PBE predicts that GeIrLu in Pnma has a ρ of 13.42 g/cm3, a cohesive energy E<sub>c</sub> of 5.99 eV/atom and a Fermi-level density of states of 0.31 per eV per atom.
r2SCAN predicts that the (10-10) surface of Co2Al3 in P-3m1 has a specific surface energy of 1.9 J/m^2.